crystal; symmetry; method; remark; bulk modulus B [GPa]
Pb2CoZnO2Se2; P3m1; SevenNet-0 (machine-learned potential); not the ground state; 46
Zr2Pd4HgAu; Cmmm; GGA-PBEsol; -; 178
CsF6KTi; P312, No. 149; PET-MAD-S 1.6 (machine-learned potential); -; 18
BaGa4Ge3; P4/mmm; PET-OMat-S (machine-learned potential); -; 45